GaP–33% GaAs solid solution with 10^17.5 cm⁻³ Be doping, grown at 900 °C (anion share 0.4) / r2SCAN / log10 hole carrier concentration (cm-3) 17.45 / log10 of the solid solubility limit in atoms/cm³ 20.28 / supersaturation of the dopant -1.19 eV
trigonal hafnium thallium boride Hf2Tl2B in P-3m1 / r²SCAN / formation enthalpy -0.3 eV atom⁻¹